gaseous HfEtCl3⁻, doublet, anion of: trichloro(ethyl)hafnium / ωB97X-D3(BJ) / Hirshfeld charge on the Hf atom: 0.37 e / Hirshfeld charge on the ethyl ligand: -0.35 e / least positive Hirshfeld charge on one Cl atom: -0.35 e / most positive Hirshfeld charge on one Cl atom: -0.33 e / Hirshfeld spin population on the Hf atom: 0.84 / Hirshfeld spin population on the ethyl ligand: 0.05
gaseous HfEt⁻, triplet, anion of: ethylhafnium / ωB97X-D3(BJ) (remark: more diffuse functions might bind the anion more; the ion is at best metastable) / Hirshfeld charge on the Hf atom: -0.56 e / Hirshfeld charge on the ethyl ligand: -0.44 e / Hirshfeld spin population on the Hf atom: 1.93 / Hirshfeld spin population on the ethyl ligand: 0.07
gaseous Hf(NMe2)2(NEtMe)⁺, singlet, cation of: bis(dimethylamido)(ethylmethylamido)hafnium / ωB97X-D3(BJ) / Hirshfeld charge on the Hf atom: 0.93 e / Hirshfeld charge on each dimethylamido ligand: 0.02 e / Hirshfeld charge on the ethylmethylamido ligand: 0.04 e
gaseous HfO2⁺, doublet, cation of: hafnium dioxide / ωB97X-D3(BJ) / Hirshfeld charge on the Hf atom: 1.50 e / least positive Hirshfeld charge on one O atom: -0.34 e / most positive Hirshfeld charge on one O atom: -0.16 e / Hirshfeld spin population on the Hf atom: -0.04 / lowest Hirshfeld spin population on one O atom: 0.17 / highest Hirshfeld spin population on one O atom: 0.88
gaseous HfF2Cl2⁺, doublet, cation of: dichlorodifluorohafnium / ωB97X-D3(BJ) / Hirshfeld charge on the Hf atom: 1.13 e / Hirshfeld charge on each F atom: -0.20 e / Hirshfeld charge on each Cl atom: 0.13 e / Hirshfeld spin population on the Hf atom: 0.00 / Hirshfeld spin population on each F atom: 0.00 / Hirshfeld spin population on each Cl atom: 0.50
gaseous HfCl(NH3)⁻, triplet, anion of: amminechlorohafnium / ωB97X-D3(BJ) (remark: a ground state's spin is unsure; more diffuse functions might bind the anion more) / Hirshfeld charge on the Hf atom: -0.24 e / Hirshfeld charge on the Cl atom: -0.34 e / Hirshfeld charge on the ammine ligand: -0.42 e / Hirshfeld spin population on the Hf atom: 1.24 / Hirshfeld spin population on the Cl atom: 0.01 / Hirshfeld spin population on the ammine ligand: 0.75
gaseous HfCl2(OMe)2⁻, doublet, anion of: dichlorodimethoxohafnium / ωB97X-D3(BJ) / Hirshfeld charge on the Hf atom: 0.43 e / Hirshfeld charge on each Cl atom: -0.37 e / Hirshfeld charge on each methoxo ligand: -0.35 e / Hirshfeld spin population on the Hf atom: 0.88 / Hirshfeld spin population on each Cl atom: 0.03 / Hirshfeld spin population on each methoxo ligand: 0.03
gaseous HfCl(OMe)⁻, doublet, anion of: chloro(methoxo)hafnium / ωB97X-D3(BJ) / Hirshfeld charge on the Hf atom: -0.22 e / Hirshfeld charge on the Cl atom: -0.41 e / Hirshfeld charge on the methoxo ligand: -0.36 e / Hirshfeld spin population on the Hf atom: 0.99 / Hirshfeld spin population on the Cl atom: 0.01 / Hirshfeld spin population on the methoxo ligand: 0.00
gaseous HfCl2(NH2)⁺, singlet, cation of: amidodichlorohafnium / ωB97X-D3(BJ) / Hirshfeld charge on the Hf atom: 1.11 e / Hirshfeld charge on each Cl atom: -0.06 e / Hirshfeld charge on the amido ligand: 0.02 e
gaseous HfCl2(NEt2)⁺, singlet, rearranged, cation of: dichloro(diethylamido)hafnium / ωB97X-D3(BJ) / Hirshfeld charge on the Hf atom: 0.84 e / Hirshfeld charge on each Cl atom: -0.12 e
gaseous Hf(SH)4⁺, doublet, cation of: tetrakis(sulfanyl)hafnium / ωB97X-D3(BJ) / Hirshfeld charge on the Hf atom: 0.67 e / least positive Hirshfeld charge on one sulfanyl ligand: -0.01 e / most positive Hirshfeld charge on one sulfanyl ligand: 0.17 e / Hirshfeld spin population on the Hf atom: -0.02 / lowest Hirshfeld spin population on one sulfanyl ligand: 0.01 / highest Hirshfeld spin population on one sulfanyl ligand: 0.50
gaseous HfH⁺, singlet, cation of: hafnium monohydride / ωB97X-D3(BJ) / Hirshfeld charge on the Hf atom: 1.09 e / Hirshfeld charge on the H atom: -0.09 e
gaseous HfCp(OMe)3⁺, doublet, cation of: (cyclopentadienyl)trimethoxohafnium / ωB97X-D3(BJ) / Hirshfeld charge on the Hf atom: 0.80 e / Hirshfeld charge on the cyclopentadienyl ligand: 0.56 e / least positive Hirshfeld charge on one methoxo ligand: -0.14 e / most positive Hirshfeld charge on one methoxo ligand: -0.10 e / Hirshfeld spin population on the Hf atom: 0.03 / Hirshfeld spin population on the cyclopentadienyl ligand: 0.84
gaseous HfF2(NMe2)2⁺, doublet, cation of: bis(dimethylamido)difluorohafnium / ωB97X-D3(BJ) / Hirshfeld charge on the Hf atom: 0.97 e / Hirshfeld charge on each F atom: -0.25 e / least positive Hirshfeld charge on one dimethylamido ligand: 0.10 e / most positive Hirshfeld charge on one dimethylamido ligand: 0.44 e / Hirshfeld spin population on the Hf atom: -0.03 / Hirshfeld spin population on each F atom: 0.00
gaseous HfCl3⁻, singlet, anion of: hafnium trichloride / ωB97X-D3(BJ) / Hirshfeld charge on the Hf atom: -0.03 e / Hirshfeld charge on each Cl atom: -0.33 e
gaseous Hf(EtCp)(NMe2), name: (dimethylamido)(ethylcyclopentadienyl)hafnium / ωB97X-D3(BJ) / Hirshfeld charge on the Hf atom: 0.33 e / Hirshfeld charge on the ethylcyclopentadienyl ligand: -0.11 e / Hirshfeld charge on the dimethylamido ligand: -0.21 e
gaseous HfH2Cl⁻, singlet, anion of: chlorodihydridohafnium / ωB97X-D3(BJ) / Hirshfeld charge on the Hf atom: -0.09 e / Hirshfeld charge on each H atom: -0.26 e / Hirshfeld charge on the Cl atom: -0.38 e
gaseous HfCl3(NEtMe)⁺, doublet, cation of: trichloro(ethylmethylamido)hafnium / ωB97X-D3(BJ) / Hirshfeld charge on the Hf atom: 0.75 e / Hirshfeld charge on each Cl atom: -0.10 e / Hirshfeld charge on the ethylmethylamido ligand: 0.54 e / Hirshfeld spin population on the Hf atom: 0.04 / Hirshfeld spin population on each Cl atom: 0.01 / Hirshfeld spin population on the ethylmethylamido ligand: 0.94
gaseous HfCl4(OMe2)⁺, doublet, cation of: tetrachloro(dimethyl ether)hafnium / ωB97X-D3(BJ) / Hirshfeld charge on the Hf atom: 0.67 e / least positive Hirshfeld charge on one Cl atom: -0.10 e / most positive Hirshfeld charge on one Cl atom: 0.07 e / Hirshfeld charge on the dimethyl ether ligand: 0.43 e / Hirshfeld spin population on the Hf atom: 0.01 / lowest Hirshfeld spin population on one Cl atom: 0.00
gaseous HfCp2(NH2), name: amidobis(cyclopentadienyl)hafnium / ωB97X-D3(BJ) / Hirshfeld charge on the Hf atom: 0.39 e / Hirshfeld charge on each cyclopentadienyl ligand: -0.09 e / Hirshfeld charge on the amido ligand: -0.22 e / Hirshfeld spin population on the Hf atom: 0.72 / Hirshfeld spin population on each cyclopentadienyl ligand: 0.14 / Hirshfeld spin population on the amido ligand: 0.01
gaseous Hf(CF3)Cl3⁺, doublet, rearranged, cation of: trichloro(trifluoromethyl)hafnium / ωB97X-D3(BJ) / Hirshfeld charge on the Hf atom: 0.77 e / least positive Hirshfeld charge on one Cl atom: -0.08 e / most positive Hirshfeld charge on one Cl atom: 0.09 e / Hirshfeld spin population on the Hf atom: 0.01 / lowest Hirshfeld spin population on one Cl atom: 0.00 / highest Hirshfeld spin population on one Cl atom: 0.51
gaseous Hf(NMe2)4⁺, doublet, cation of: tetrakis(dimethylamido)hafnium (TDMAH) / ωB97X-D3(BJ) / Hirshfeld charge on the Hf atom: 0.72 e / least positive Hirshfeld charge on one dimethylamido ligand: -0.04 e / most positive Hirshfeld charge on one dimethylamido ligand: 0.39 e / Hirshfeld spin population on the Hf atom: 0.00 / lowest Hirshfeld spin population on one dimethylamido ligand: 0.01 / highest Hirshfeld spin population on one dimethylamido ligand: 0.92
gaseous Hf(OMe)4(NHMe2)⁺, doublet, in loosely held pieces, cation of: (dimethylamine)tetramethoxohafnium / ωB97X-D3(BJ) (remark: DFT may falsely share the charge between the ion's pieces) / Hirshfeld charge on the Hf atom: 0.90 e / Hirshfeld spin population on the Hf atom: 0.00
gaseous Hf(NEt2)3⁺, singlet, rearranged, cation of: tris(diethylamido)hafnium / ωB97X-D3(BJ) / Hirshfeld charge on the Hf atom: 0.70 e
gaseous HfOF⁺, singlet, cation of: fluorooxohafnium / ωB97X-D3(BJ) / Hirshfeld charge on the Hf atom: 1.57 e / Hirshfeld charge on the O atom: -0.37 e / Hirshfeld charge on the F atom: -0.20 e
gaseous HfCpF, name: (cyclopentadienyl)fluorohafnium / ωB97X-D3(BJ) / Hirshfeld charge on the Hf atom: 0.45 e / Hirshfeld charge on the cyclopentadienyl ligand: -0.14 e / Hirshfeld charge on the F atom: -0.31 e
gaseous HfCp2F2, name: bis(cyclopentadienyl)difluorohafnium / ωB97X-D3(BJ) / Hirshfeld charge on the Hf atom: 0.63 e / Hirshfeld charge on each cyclopentadienyl ligand: -0.01 e / Hirshfeld charge on each F atom: -0.30 e
gaseous HfCl4(NHMe2)⁻, doublet, anion of: tetrachloro(dimethylamine)hafnium / ωB97X-D3(BJ) / Hirshfeld charge on the Hf atom: 0.33 e / least positive Hirshfeld charge on one Cl atom: -0.36 e / most positive Hirshfeld charge on one Cl atom: -0.32 e / Hirshfeld charge on the dimethylamine ligand: 0.04 e / Hirshfeld spin population on the Hf atom: 0.79 / lowest Hirshfeld spin population on one Cl atom: 0.02
gaseous HfCl4(CO)⁻, doublet, anion of: carbonyltetrachlorohafnium / ωB97X-D3(BJ) / Hirshfeld charge on the Hf atom: 0.45 e / Hirshfeld charge on each Cl atom: -0.30 e / Hirshfeld charge on the carbonyl ligand: -0.26 e / Hirshfeld spin population on the Hf atom: 0.33 / lowest Hirshfeld spin population on one Cl atom: 0.02 / highest Hirshfeld spin population on one Cl atom: 0.03
gaseous Hf(OH)⁺, singlet, cation of: hydroxohafnium / ωB97X-D3(BJ) / Hirshfeld charge on the Hf atom: 1.03 e / Hirshfeld charge on the hydroxo ligand: -0.03 e
gaseous HfCl4(NCMe)⁻, doublet, anion of: (acetonitrile)tetrachlorohafnium / ωB97X-D3(BJ) / Hirshfeld charge on the Hf atom: 0.56 e / least positive Hirshfeld charge on one Cl atom: -0.35 e / most positive Hirshfeld charge on one Cl atom: -0.27 e / Hirshfeld charge on the acetonitrile ligand: -0.34 e / Hirshfeld spin population on the Hf atom: 0.14 / lowest Hirshfeld spin population on one Cl atom: 0.00
gaseous HfCpMe, name: (cyclopentadienyl)(methyl)hafnium / ωB97X-D3(BJ) / Hirshfeld charge on the Hf atom: 0.37 e / Hirshfeld charge on the cyclopentadienyl ligand: -0.10 e / Hirshfeld charge on the methyl ligand: -0.26 e